Relaxed structures from a DFT study of these cases:
- MoF6 adsorbed on a full inhibitor layer of ethanol (bound by EtOH → C2H5O* + ½ H2; 6.7 per nm²) on bare W(110)
- the reaction MoF6 → MoF5* + F* at a full inhibitor layer of ethanol (bound by EtOH → C2H5O* + ½ H2; 6.7 per nm²) on bare W(110)
- the reaction MoF6 → MoF6* (between the inhibitors) at a full inhibitor layer of ethanol (bound by EtOH → C2H5O* + ½ H2; 6.7 per nm²) on bare W(110)
- the reaction [C2H5O]* + MoF6 → F* + [C2H5O]MoF5 at a full inhibitor layer of ethanol (bound by EtOH → C2H5O* + ½ H2; 6.7 per nm²) on bare W(110)
- MoF6 adsorbed on a full inhibitor layer of ethanol (bound by EtOH → C2H5O* + ½ H2; 6.7 per nm²), less one molecule per cell, on bare W(110)
- the reaction [C2H5O]* + MoF6 → F* + [C2H5O]MoF5* at a full inhibitor layer of ethanol (bound by EtOH → C2H5O* + ½ H2; 6.7 per nm²), less one molecule per cell, on bare W(110)
- the reaction MoF6 → MoF5* + F* at a full inhibitor layer of ethanol (bound by EtOH → C2H5O* + ½ H2; 6.7 per nm²), less one molecule per cell, on bare W(110)

They can include metastable forms and reference structures, such as a clean host or a free molecule. Learned potentials proposed many of the starting structures, and made any amorphous part.

A slab (C20F6H50MoO10W84), relaxed in r2SCAN+rVV10 with the first 42 atoms held:
171
Lattice="12.9382 0 0 -5.9863 11.47 0 0 0 27.5" pbc="T T F"
W 3.862 0.273 6
W 11.586 0.819 6
W 6.373 1.365 6
W 1.159 1.912 6
W 8.883 2.458 6
W 3.669 3.004 6
W -1.545 3.55 6
W 6.179 4.096 6
W 0.965 4.643 6
W 8.69 5.189 6
W 3.476 5.735 6
W -1.738 6.281 6
W 5.986 6.827 6
W 0.772 7.374 6
W 8.497 7.92 6
W 3.283 8.466 6
W -1.931 9.012 6
W 5.793 9.558 6
W 0.579 10.104 6
W -4.635 10.651 6
W 3.09 11.197 6
W 0 0 8.235
W 7.724 0.546 8.235
W 2.51 1.092 8.235
W 10.235 1.639 8.235
W 5.021 2.185 8.235
W -0.193 2.731 8.235
W 7.531 3.277 8.235
W 2.317 3.823 8.235
W 10.042 4.37 8.235
W 4.828 4.916 8.235
W -0.386 5.462 8.235
W 7.338 6.008 8.235
W 2.124 6.554 8.235
W -3.09 7.101 8.235
W 4.635 7.647 8.235
W -0.579 8.193 8.235
W 7.145 8.739 8.235
W 1.931 9.285 8.235
W -3.283 9.832 8.235
W 4.441 10.378 8.235
W -0.772 10.924 8.235
W 6.195 4.122 10.438
W 3.857 0.262 10.488
W 11.564 0.797 10.479
W 6.396 1.401 10.475
W 1.162 1.898 10.474
W 8.874 2.452 10.478
W 3.666 2.997 10.492
W -1.542 3.546 10.478
W 0.972 4.641 10.46
W 8.685 5.179 10.484
W 3.484 5.748 10.49
W -1.734 6.279 10.456
W 5.987 6.835 10.451
W 0.75 7.363 10.462
W 8.499 7.924 10.469
W 3.288 8.481 10.453
W -1.94 8.995 10.475
W 5.777 9.545 10.504
W 0.574 10.101 10.464
W -4.629 10.661 10.497
W 3.086 11.21 10.467
W -0.219 2.686 12.534
W 7.727 0.565 12.624
W 5.082 2.255 12.561
W 10.061 4.399 12.553
W 4.827 4.901 12.621
W 7.351 6.077 12.624
W 2.166 6.539 12.555
W -0.539 8.141 12.63
W 7.093 8.696 12.625
W 1.919 9.258 12.647
W -0.841 10.892 12.589
W 0.07 0.036 12.667
W 2.329 3.745 12.678
W -3.091 7.083 12.689
W -3.202 9.773 12.667
W 4.351 10.349 12.681
W 2.49 1.058 12.785
W 10.19 1.665 12.764
W -0.376 5.432 12.814
W 7.486 3.325 12.917
W 4.655 7.686 12.852
O 4.505 0.895 14.046
O 3.086 5.219 14.02
O 7.142 10.108 14.22
O -3.289 8.397 14.336
O 0.692 8.78 14.296
O 2.318 2.448 14.383
O 7.113 4.988 14.355
F 7.203 0.116 14.565
F 7.63 2.626 14.743
O -0.201 5.146 14.733
O 4.558 7.648 14.746
F 4.73 10.52 14.676
O 10.218 1.76 14.863
H 0.591 1.573 15.069
H 0.92 6.917 15.154
Mo 9.133 0.171 15.33
H 0.722 3.311 15.345
H -1.623 3.388 15.268
H 8.926 4.694 15.279
H 2.288 8.026 15.333
H -1.459 8.39 15.281
H -4.188 10.805 15.283
C 4.851 1.243 15.432
H 5.808 1.762 15.389
C 1.28 2.372 15.372
H 8.259 6.32 15.412
C 1.205 7.945 15.374
C 3.031 5.202 15.474
C 8.001 5.258 15.46
C -2.498 8.638 15.505
C -5.094 10.206 15.467
H 4.512 3.662 15.571
H 4.069 1.923 15.747
H 2.145 4.637 15.748
H 5.132 5.289 15.734
H 6.238 7.043 15.743
H 5.96 8.774 15.655
H -4.797 9.195 15.711
H -2.519 9.706 15.694
C 10.947 2.534 15.835
H -1.961 5.211 15.787
C -0.937 5.596 15.849
H 2.909 6.233 15.792
H -1.018 6.677 15.794
C 5.473 7.821 15.817
H -0.532 10.699 15.878
C 4.308 4.636 16.002
F 2.721 9.942 16.024
H 11.801 1.94 16.156
C 4.943 0.062 16.356
H 12.667 0.314 16.386
F 7.997 0.929 16.626
H -2.994 6.822 16.602
C 7.057 10.792 16.606
H 9.067 3.069 16.697
C -2.99 7.9 16.738
H -2.021 11.208 16.717
F 10.368 0.143 16.795
H 2.33 1.148 16.818
C 1.815 2.107 16.762
H 7.061 3.878 16.829
C 7.426 4.906 16.815
C 0.738 8.367 16.754
H 0.843 9.439 16.888
H 6.193 10.198 16.886
C 10.092 2.929 17.019
H -0.283 8.07 16.981
H -3.995 8.202 17.035
H 2.501 2.891 17.086
H 4.279 4.542 17.091
H 6.622 5.575 17.114
H 5.547 0.357 17.217
C -0.28 5.193 17.153
H 0.727 5.606 17.221
C 4.797 7.829 17.171
H 4.069 8.638 17.224
H -0.216 4.11 17.257
H 4.305 6.882 17.396
H 0.983 2.075 17.468
H 10.453 3.862 17.45
H 1.392 7.893 17.491
H -5.213 10.858 17.47
H 8.219 4.997 17.561
H -2.325 8.135 17.573
H 10.091 2.158 17.785
H 5.555 7.997 17.941
H -0.857 5.58 17.996

A slab (C20F6H50MoO10W84, net moment 1.2 μB), relaxed in r2SCAN+rVV10 with the first 42 atoms held:
171
Lattice="12.9382 0 0 -5.9863 11.47 0 0 0 27.5" pbc="T T F"
W 3.862 0.273 6
W 11.586 0.819 6
W 6.373 1.365 6
W 1.159 1.912 6
W 8.883 2.458 6
W 3.669 3.004 6
W -1.545 3.55 6
W 6.179 4.096 6
W 0.965 4.643 6
W 8.69 5.189 6
W 3.476 5.735 6
W -1.738 6.281 6
W 5.986 6.827 6
W 0.772 7.374 6
W 8.497 7.92 6
W 3.283 8.466 6
W -1.931 9.012 6
W 5.793 9.558 6
W 0.579 10.104 6
W -4.635 10.651 6
W 3.09 11.197 6
W 0 0 8.235
W 7.724 0.546 8.235
W 2.51 1.092 8.235
W 10.235 1.639 8.235
W 5.021 2.185 8.235
W -0.193 2.731 8.235
W 7.531 3.277 8.235
W 2.317 3.823 8.235
W 10.042 4.37 8.235
W 4.828 4.916 8.235
W -0.386 5.462 8.235
W 7.338 6.008 8.235
W 2.124 6.554 8.235
W -3.09 7.101 8.235
W 4.635 7.647 8.235
W -0.579 8.193 8.235
W 7.145 8.739 8.235
W 1.931 9.285 8.235
W -3.283 9.832 8.235
W 4.441 10.378 8.235
W -0.772 10.924 8.235
W 6.195 4.123 10.439
W 3.286 8.478 10.447
W 3.857 0.26 10.488
W 11.566 0.798 10.48
W 6.397 1.401 10.477
W 1.163 1.897 10.472
W 8.873 2.45 10.487
W 3.667 2.996 10.492
W -1.542 3.547 10.476
W 0.971 4.64 10.455
W 8.684 5.178 10.485
W 3.484 5.747 10.49
W -1.736 6.278 10.455
W 5.987 6.835 10.455
W 0.746 7.361 10.458
W 8.496 7.921 10.47
W -1.943 8.995 10.473
W 5.775 9.544 10.51
W 0.575 10.105 10.459
W -4.632 10.658 10.496
W 3.089 11.209 10.467
W -0.217 2.689 12.531
W 2.162 6.53 12.55
W 7.723 0.543 12.644
W 5.083 2.258 12.564
W 10.065 4.402 12.553
W 4.831 4.899 12.622
W 7.348 6.073 12.626
W -0.547 8.144 12.628
W 7.089 8.7 12.641
W 1.902 9.266 12.621
W -0.84 10.895 12.591
W 0.065 0.031 12.67
W 2.331 3.743 12.677
W -3.096 7.086 12.688
W -3.212 9.776 12.656
W 4.331 10.359 12.675
W 2.481 1.044 12.781
W 10.198 1.67 12.752
W -0.373 5.435 12.809
W 7.487 3.318 12.927
W 4.645 7.693 12.851
O 4.492 0.899 14.041
O 3.081 5.219 14.019
O 7.004 10.117 14.24
O -3.339 8.411 14.331
O 0.694 8.81 14.285
O 2.311 2.445 14.375
O 7.104 4.972 14.357
F 7.216 0.142 14.615
O -0.16 5.197 14.726
O 4.528 7.655 14.743
F 4.495 10.572 14.7
F 7.7 2.615 14.762
O 10.23 1.804 14.89
H 0.57 1.593 15.052
H -1.608 3.456 15.206
H 1.031 6.979 15.171
H 0.725 3.33 15.331
H 8.923 4.745 15.288
H -1.512 8.471 15.281
H -4.291 10.797 15.262
C 4.829 1.253 15.429
H 5.788 1.767 15.392
C 1.269 2.383 15.359
H 8.206 6.348 15.405
C 1.238 8.028 15.387
H 2.315 8.187 15.373
C 3.027 5.207 15.473
C 7.981 5.28 15.463
C -2.562 8.675 15.504
C -5.202 10.215 15.471
Mo 9.036 0.38 15.569
H 4.527 3.685 15.563
H 4.049 1.939 15.733
H 5.124 5.319 15.74
H 5.845 8.847 15.682
H 8.025 9.202 15.723
H -2.628 9.74 15.699
C 10.973 2.626 15.815
H 2.146 4.636 15.75
H -1.925 5.287 15.764
C -0.901 5.67 15.829
H 2.897 6.239 15.786
H -0.98 6.749 15.753
H 6.215 7.129 15.774
C 5.409 7.868 15.834
H -0.58 10.705 15.867
C 4.309 4.653 16.002
H 11.833 2.049 16.149
F 2.651 10.146 16.261
C 4.907 0.072 16.352
H 12.59 0.354 16.366
H -2.991 6.835 16.585
C 6.968 10.832 16.607
H 9.097 3.145 16.71
C -3.03 7.912 16.729
H -2.06 11.227 16.711
H 2.295 1.143 16.807
F 7.839 1.129 16.819
C 1.795 2.109 16.75
H 7.068 3.89 16.843
C 7.411 4.925 16.82
C 0.705 8.425 16.75
H -0.304 8.074 16.947
H 0.75 9.499 16.888
H 6.097 10.257 16.903
F 10.34 0.322 16.968
C 10.14 3.074 17
H -4.048 8.174 17.019
H 2.491 2.883 17.077
H 4.278 4.55 17.089
C -0.251 5.28 17.141
H 6.594 5.582 17.111
H 5.516 0.356 17.213
H 0.754 5.697 17.213
C 4.709 7.843 17.175
H 3.948 8.622 17.217
H 10.463 4.054 17.348
H -0.185 4.198 17.252
H 4.257 6.876 17.398
H 0.96 2.089 17.454
H 1.362 7.986 17.507
H -5.298 10.908 17.467
H 8.201 5.04 17.566
H -2.379 8.168 17.57
H 10.202 2.368 17.823
H -0.833 5.669 17.98
H 5.446 8.048 17.957

A slab (C18FH45O9W84), relaxed in r2SCAN+rVV10 with the first 42 atoms held:
157
Lattice="12.9382 0 0 -5.9863 11.47 0 0 0 27.5" pbc="T T F"
W 3.862 0.273 6
W 11.586 0.819 6
W 6.373 1.365 6
W 1.159 1.912 6
W 8.883 2.458 6
W 3.669 3.004 6
W -1.545 3.55 6
W 6.179 4.096 6
W 0.965 4.643 6
W 8.69 5.189 6
W 3.476 5.735 6
W -1.738 6.281 6
W 5.986 6.827 6
W 0.772 7.374 6
W 8.497 7.92 6
W 3.283 8.466 6
W -1.931 9.012 6
W 5.793 9.558 6
W 0.579 10.104 6
W -4.635 10.651 6
W 3.09 11.197 6
W 0 0 8.235
W 7.724 0.546 8.235
W 2.51 1.092 8.235
W 10.235 1.639 8.235
W 5.021 2.185 8.235
W -0.193 2.731 8.235
W 7.531 3.277 8.235
W 2.317 3.823 8.235
W 10.042 4.37 8.235
W 4.828 4.916 8.235
W -0.386 5.462 8.235
W 7.338 6.008 8.235
W 2.124 6.554 8.235
W -3.09 7.101 8.235
W 4.635 7.647 8.235
W -0.579 8.193 8.235
W 7.145 8.739 8.235
W 1.931 9.285 8.235
W -3.283 9.832 8.235
W 4.441 10.378 8.235
W -0.772 10.924 8.235
W 3.861 0.269 10.462
W 11.573 0.808 10.464
W 6.391 1.377 10.493
W 1.166 1.919 10.459
W 8.888 2.444 10.471
W 3.664 3.009 10.473
W -1.522 3.581 10.466
W 6.205 4.106 10.453
W 0.97 4.654 10.46
W 8.696 5.188 10.477
W 3.489 5.751 10.494
W -1.73 6.299 10.469
W 5.987 6.839 10.487
W 0.753 7.365 10.49
W 8.483 7.909 10.495
W 3.278 8.471 10.475
W -1.95 8.998 10.464
W 5.767 9.527 10.514
W 0.58 10.103 10.475
W -4.648 10.643 10.48
W 3.071 11.185 10.455
W -0.005 0.075 12.617
W 10.222 1.676 12.565
W 5.091 2.234 12.57
W -0.225 2.732 12.563
W 10.095 4.432 12.558
W 4.838 4.909 12.606
W 2.178 6.485 12.575
W -3.241 9.902 12.627
W 4.376 10.351 12.627
W -0.841 10.881 12.588
W 7.734 0.528 12.717
W 2.429 1.035 12.672
W 7.555 3.341 12.746
W 2.335 3.727 12.687
W 7.337 5.966 12.686
W -3.086 7.11 12.663
W -0.565 8.162 12.67
W 7.167 8.637 12.725
W 1.944 9.332 12.673
W -0.362 5.45 12.878
W 4.684 7.644 12.894
O 5.867 0.789 13.983
O 3.168 5.144 14.067
O 6.094 10.278 14.069
O -3.972 8.652 14.165
F 8.216 1.839 14.321
O 0.769 8.755 14.334
O 2.519 2.329 14.356
O 7.378 4.617 14.413
O -0.234 5.111 14.787
O 4.699 7.71 14.834
H 0.601 1.957 15.017
H 9.283 4.198 15.095
H 1.287 6.895 15.052
H 10.319 0.49 15.386
C 5.659 1.034 15.394
C 1.583 2.256 15.428
C 8.361 4.689 15.446
C 1.312 7.941 15.38
H -2.685 9.635 15.429
H 4.576 1.092 15.528
C 3.17 5.203 15.514
H 6.613 7.88 15.543
H 2.358 8.232 15.525
C -3.658 9.133 15.496
C 6.052 10.657 15.472
H 12.745 0.01 15.608
H 6.1 2.01 15.606
H 11.268 3.031 15.646
H 5.154 4.391 15.604
H -2.079 5.541 15.558
H 8.594 5.74 15.617
H 5.93 6.278 15.657
H -4.408 9.882 15.748
H 3.952 10.257 15.709
H 1.46 3.256 15.846
H 2.149 4.988 15.84
H 3.4 6.236 15.763
C 5.684 7.339 15.775
C -1.125 5.109 15.88
H -0.178 10.453 15.928
C 4.666 11.06 15.909
H 2.257 0.314 16.034
H 3.896 3.226 15.984
H 6.405 9.801 16.048
H 1.352 11.33 16.041
C 4.189 4.263 16.104
C 0.274 11.401 16.211
H -2.859 7.289 16.251
C -1.341 3.713 16.438
C 2.027 1.276 16.492
C -3.6 8.039 16.53
H -0.537 7.979 16.486
H 7.759 2.952 16.575
C 7.875 4.027 16.718
H -0.713 5.754 16.664
H 8.374 7.549 16.67
C 0.535 8.07 16.675
H -0.426 3.318 16.881
H 2.915 1.627 17.022
H 6.922 4.45 17.039
H 4.673 11.27 16.983
H 1.232 1.135 17.23
H 10.832 3.74 17.216
H 4.319 4.483 17.168
C 5.235 7.631 17.196
H 0.724 9.019 17.173
H 6.08 0.113 17.274
H 4.966 8.682 17.319
H 0.833 7.268 17.357
H 8.601 4.19 17.518
H 4.366 7.031 17.471
H -3.299 8.477 17.486
H 6.04 7.396 17.897

A molecule (C2F5H5MoO), relaxed in r2SCAN+rVV10:
14
C2F5H5MoO
C 0.903 1.549 1.059
C 1.27 0.577 -0.04
O 0.459 -0.583 0.04
H 1.058 1.103 2.04
H -0.138 1.856 0.97
H 1.536 2.433 0.974
H 1.099 1.002 -1.035
H 2.307 0.242 0.033
Mo -1.114 -1.276 -0.54
F -0.324 -2.464 -1.709
F -2.739 -1.667 -1.319
F -2.07 -0.22 0.644
F -1.043 0.093 -1.803
F -1.203 -2.645 0.686

A slab (C18F6H45MoO9W84), relaxed in r2SCAN+rVV10 with the first 42 atoms held:
163
Lattice="12.9382 0 0 -5.9863 11.47 0 0 0 27.5" pbc="T T F"
W 3.862 0.273 6
W 11.586 0.819 6
W 6.373 1.365 6
W 1.159 1.912 6
W 8.883 2.458 6
W 3.669 3.004 6
W -1.545 3.55 6
W 6.179 4.096 6
W 0.965 4.643 6
W 8.69 5.189 6
W 3.476 5.735 6
W -1.738 6.281 6
W 5.986 6.827 6
W 0.772 7.374 6
W 8.497 7.92 6
W 3.283 8.466 6
W -1.931 9.012 6
W 5.793 9.558 6
W 0.579 10.104 6
W -4.635 10.651 6
W 3.09 11.197 6
W 0 0 8.235
W 7.724 0.546 8.235
W 2.51 1.092 8.235
W 10.235 1.639 8.235
W 5.021 2.185 8.235
W -0.193 2.731 8.235
W 7.531 3.277 8.235
W 2.317 3.823 8.235
W 10.042 4.37 8.235
W 4.828 4.916 8.235
W -0.386 5.462 8.235
W 7.338 6.008 8.235
W 2.124 6.554 8.235
W -3.09 7.101 8.235
W 4.635 7.647 8.235
W -0.579 8.193 8.235
W 7.145 8.739 8.235
W 1.931 9.285 8.235
W -3.283 9.832 8.235
W 4.441 10.378 8.235
W -0.772 10.924 8.235
W 3.282 8.472 10.438
W 3.858 0.272 10.505
W 11.584 0.823 10.465
W 6.382 1.385 10.478
W 1.16 1.916 10.487
W 8.884 2.476 10.457
W 3.677 3.011 10.488
W -1.54 3.553 10.467
W 6.187 4.096 10.483
W 0.968 4.657 10.465
W 8.705 5.195 10.479
W 3.494 5.758 10.479
W -1.73 6.306 10.461
W 5.992 6.829 10.452
W 0.778 7.387 10.476
W 8.508 7.925 10.498
W -1.927 9.017 10.494
W 5.771 9.534 10.506
W 0.563 10.107 10.468
W -4.64 10.652 10.494
W 3.086 11.203 10.469
W 7.757 0.604 12.551
W 2.441 1.061 12.617
W -0.214 2.7 12.611
W 10.112 4.373 12.569
W 4.834 4.969 12.564
W -0.311 5.504 12.639
W 2.209 6.565 12.572
W 7.115 8.642 12.576
W 1.933 9.356 12.647
W 4.34 10.337 12.596
W -0.84 10.954 12.644
W 0.025 0.099 12.707
W 10.285 1.678 12.653
W 5.085 2.251 12.746
W 7.508 3.294 12.711
W 2.369 3.915 12.711
W 7.405 6.024 12.67
W -3.056 7.085 12.687
W -0.491 8.147 12.68
W -3.18 9.831 12.756
W 4.674 7.689 12.937
O 3.22 2.41 14.036
O 0.549 4.023 14.041
O -5.182 10.004 14.016
O 10.992 0.134 14.125
O 5.385 0.759 14.301
O 7.443 4.657 14.35
O 0.804 8.786 14.313
O -3.055 8.369 14.356
O 4.739 7.632 14.834
H 7.26 0.109 14.909
H 9.377 4.976 15.004
H 1.921 7.147 14.984
H -1.234 7.784 15.107
C 6.442 0.774 15.27
H 6.834 1.79 15.337
C 8.36 4.84 15.425
H 6.614 7.095 15.435
C 1.321 7.989 15.392
C -2.093 8.388 15.424
C 10.516 0.067 15.493
H 9.43 0.206 15.451
C 3.318 2.339 15.493
C 0.446 4.015 15.501
C 7.631 9.888 15.453
H 5.229 3.333 15.567
H -1.693 4.173 15.559
H -1.739 9.415 15.555
H 3.678 1.338 15.711
H -0.845 5.724 15.667
H 7.932 8.875 15.715
H 6.572 10.004 15.681
H 1.28 0.448 15.773
H 0.47 2.97 15.809
H 3.831 4.4 15.778
H 5.34 5.943 15.833
C 5.58 7.011 15.799
H 3.056 9.171 15.768
H 10.984 2.109 15.936
H 2.315 2.447 15.894
H 8.638 2.769 15.924
H 1.33 4.532 15.87
H 8.106 5.784 15.919
H 0.487 7.538 15.938
H 4.717 10.527 15.865
C 4.232 3.412 16.01
C -0.816 4.675 15.972
H -3.403 10.749 15.984
C -4.467 10.923 16.153
C 2.161 8.845 16.298
H 12.244 0.964 16.422
C 11.168 1.117 16.35
C 8.331 3.698 16.411
C 5.976 0.294 16.625
H -2.992 6.794 16.555
H 1.59 9.715 16.623
H -0.428 10.758 16.566
C -2.643 7.815 16.708
H 7.333 3.573 16.837
H 5.233 0.969 17.05
F 2.621 5.871 17.029
H 4.31 3.341 17.097
H -0.849 4.636 17.062
H -3.462 8.412 17.111
H 9.025 3.903 17.229
C 5.431 7.622 17.172
H 2.458 8.281 17.179
H 5.625 8.697 17.158
H -4.661 10.905 17.228
H 6.825 0.269 17.313
H 10.749 1.079 17.359
H -1.846 7.786 17.455
H 4.437 7.454 17.577
H 6.149 7.156 17.852
F 1.633 3.706 18.167
F 0.455 6.074 18.484
Mo 2.179 5.397 18.818
F 3.92 4.743 19.02
F 2.736 7.097 19.361
F 1.715 4.918 20.543

A slab (C18F6H45MoO9W84), relaxed in r2SCAN+rVV10 with the first 42 atoms held:
163
Lattice="12.9382 0 0 -5.9863 11.47 0 0 0 27.5" pbc="T T F"
W 3.862 0.273 6
W 11.586 0.819 6
W 6.373 1.365 6
W 1.159 1.912 6
W 8.883 2.458 6
W 3.669 3.004 6
W -1.545 3.55 6
W 6.179 4.096 6
W 0.965 4.643 6
W 8.69 5.189 6
W 3.476 5.735 6
W -1.738 6.281 6
W 5.986 6.827 6
W 0.772 7.374 6
W 8.497 7.92 6
W 3.283 8.466 6
W -1.931 9.012 6
W 5.793 9.558 6
W 0.579 10.104 6
W -4.635 10.651 6
W 3.09 11.197 6
W 0 0 8.235
W 7.724 0.546 8.235
W 2.51 1.092 8.235
W 10.235 1.639 8.235
W 5.021 2.185 8.235
W -0.193 2.731 8.235
W 7.531 3.277 8.235
W 2.317 3.823 8.235
W 10.042 4.37 8.235
W 4.828 4.916 8.235
W -0.386 5.462 8.235
W 7.338 6.008 8.235
W 2.124 6.554 8.235
W -3.09 7.101 8.235
W 4.635 7.647 8.235
W -0.579 8.193 8.235
W 7.145 8.739 8.235
W 1.931 9.285 8.235
W -3.283 9.832 8.235
W 4.441 10.378 8.235
W -0.772 10.924 8.235
W 5.987 6.829 10.444
W 3.863 0.275 10.509
W 11.588 0.829 10.464
W 6.371 1.369 10.47
W 1.162 1.92 10.486
W 8.891 2.485 10.465
W 3.677 3.01 10.502
W -1.536 3.559 10.468
W 6.18 4.09 10.48
W 0.977 4.659 10.478
W 8.71 5.203 10.479
W 3.493 5.747 10.47
W -1.741 6.285 10.46
W 0.772 7.373 10.482
W 8.513 7.928 10.495
W 3.275 8.459 10.453
W -1.931 9.019 10.488
W 5.779 9.536 10.496
W 0.565 10.104 10.466
W -4.639 10.659 10.488
W 3.092 11.208 10.455
W 7.761 0.573 12.547
W 2.448 1.063 12.609
W -0.225 2.7 12.612
W 7.497 3.225 12.633
W 4.842 4.978 12.58
W -0.431 5.446 12.632
W 7.391 6.03 12.627
W 2.186 6.584 12.616
W -0.507 8.164 12.634
W 7.135 8.643 12.569
W 1.984 9.376 12.612
W 4.359 10.339 12.587
W 0.036 0.101 12.705
W 10.286 1.666 12.653
W 2.349 3.961 12.712
W 10.046 4.391 12.681
W -3.023 7.139 12.697
W -0.805 10.94 12.691
W 5.108 2.226 12.781
W -3.172 9.854 12.76
W 4.698 7.694 12.924
O 3.199 2.419 14.024
O 1.253 7.992 14.012
O -5.181 10.002 14.014
O 10.985 0.129 14.127
O 0.54 4.012 14.056
O 8.265 4.57 14.075
O 5.311 0.763 14.364
O -3.027 8.403 14.371
O 4.666 7.783 14.828
H 7.127 0.137 15.115
H -1.136 7.96 15.081
H 9.389 0.245 15.404
C 6.312 0.826 15.392
H 6.724 1.838 15.401
C 1.502 7.723 15.431
C -2.065 8.441 15.433
C 7.594 9.823 15.441
C 10.463 0.039 15.477
C 3.174 2.305 15.476
C 0.397 4.038 15.512
H -1.725 4.24 15.452
H 6.847 4.573 15.534
C 7.937 4.645 15.49
H 2.479 7.247 15.481
H -0.871 5.774 15.599
H -1.823 9.487 15.641
H 6.528 9.923 15.644
H 3.555 1.314 15.706
H 6.376 7.059 15.689
H 7.896 8.8 15.666
H 2.133 2.355 15.779
H 8.606 2.621 15.77
H 3.635 4.376 15.774
H 8.23 5.645 15.822
H 0.743 7.011 15.754
H 4.594 10.475 15.816
H 1.2 0.371 15.898
H 0.386 3.002 15.852
H 5.04 3.303 15.851
H 1.281 4.542 15.903
C -0.867 4.73 15.919
C 5.304 7.131 15.917
H 2.272 9.656 15.936
H 11.063 2.032 15.977
H 4.91 6.111 15.981
H -3.462 10.688 16.026
C 3.983 3.399 16.11
H 0.515 9.492 16.129
C 1.47 8.982 16.244
C -4.528 10.828 16.207
C 8.601 3.569 16.314
C 11.144 1.025 16.389
H -2.865 6.705 16.41
H 12.199 0.789 16.525
H 9.626 3.822 16.571
C -2.572 7.726 16.662
H -0.82 11.029 16.728
C 5.766 0.469 16.76
H -0.958 4.702 17.006
H -3.431 8.24 17.098
H 5.156 1.27 17.176
H 3.872 3.367 17.197
H 8.045 3.434 17.245
C 5.06 7.858 17.22
H 5.525 8.846 17.227
F 2.65 5.869 17.282
H 1.603 8.725 17.298
H -4.72 10.729 17.279
H 6.599 0.294 17.446
H 10.665 1.013 17.371
H -1.781 7.671 17.414
H 3.994 7.966 17.412
H 5.478 7.28 18.047
F 0.283 6.468 18.235
F 1.169 3.969 18.333
Mo 1.813 5.628 18.971
F 2.461 7.308 19.473
F 3.371 4.79 19.564
F 0.957 5.385 20.592
